First-principles data

r2SCAN+rVV10 gives the band of the bend of OH bonded to Hf (mixed with the torsion of OH bonded to Si; one mode per cell) at the reacting site after the step Hf-O-H* + ZrCl4 → Hf-O-ZrCl3* + HCl (earlier: HfCl4 binds at O-H and loses Cl as HCl, then H2O replaces the grafted group's Cl with OH, releasing HCl (three times)) on (101) surface of α-cristobalite SiO₂ with 4.9 Q³ silanols/nm² (A_cell = 1.6 nm²) (remark: such values missed their lab check in r2SCAN+rVV10; the product may have lower forms) a harmonic vibrational frequency of 468 cm^-1 and a harmonic wavenumber after deuteration (H → D) of 361 cm^-1.